Computed values

SnGe8Si3 (Pmm2, no. 25) / r²SCAN / computed widest gap near the Fermi level 0.330 eV / computed gap between filled and empty levels 0.330 eV
Sc2RuNi (Fm-3m, no. 225), (110) surface, film thickness 8.9 Å / HSE06 / work function 3.9 eV
MgZn2O3 (Amm2, no. 38), manganese dopant on a zinc site (site 3 of 4), site fraction 1/8 / HSE06 / computed gap between filled and empty levels 1.552 eV / net spin moment of the cell 5 μB / largest spin moment on one atom 4.515 μB
TiNb2Si3Ge3 (C2, no. 5) / PET-OMat-S (machine-learned potential) / volume 15 Å³/atom
CuAg3Sn2S4Se2 (P1, no. 1) / TM (remark: doubtful: it includes the strain energy of another functional's geometry) / energy of formation -0.2 eV/atom
ZnV2O4 (I41/amd, no. 141), selenium dopant on a zinc site, site fraction 1/4 / PBEsol (remark: not the ground state) / substitution energy 3.5 eV
Ba2Pt (R-3m, no. 166), (11-20) surface, film thickness 6.8 Å / HSE06 (remark: doubtful: it includes the strain energy of another functional's geometry) / surface energy 0.5 J/m2
TiIrRhGa (I-4m2, no. 119) / r2SCAN+SOC / density of states within about 0.4 eV of the Fermi level 0.281 states/eV per atom